PET-MAD-S 1.6 (machine-learned potential) predicts that a neutral Si interstitial in Sr2Cu2SiGe in Pmm2 (24-atom cell, from the pure elements) has a formation energy of 0.75 eV.